ZnFe2O4 (Fd-3m): calculated and measured properties

### Lattice thermal conductivity at 300 K
| source | value | notes |
|---|---|---|
| Boltzmann equation in PET-OMat, on a structure that the potential relaxed and DFT didn't, by the Boltzmann equation in a learned potential | 18.1 W/(m K) | calculated |
| measured | 0.04 W/(cm K), or 4 W/(m K) | thermal conductivity, ceramic, 300 K, sintered at 1300 C, longitudinal heat flow |
| measured | 0.0406 W/(cm K), or 4.06 W/(m K) | thermal conductivity, ceramic, 293 K, sintered at 1300 C |